DFT results

Task: estimate the GGA-PBEsol result for hafnium atoms randomly occupying silicon lattice sites in NiSi in Pnma (Si-site fraction 6%, overall site fraction 3.1/100) (remark: many defects may have changed form on relaxing).
Answer: typical nearest-neighbour Hf–Hf separation 4.37 Å, typical interatomic distance from hafnium to the closest silicon atom 2.76 Å, typical interatomic distance from hafnium to the closest nickel atom 2.45 Å, typical nearest-neighbour Si–Si separation 2.65 Å, typical interatomic distance from silicon to the closest nickel atom 2.27 Å and typical nearest-neighbour Ni–Ni separation 2.60 Å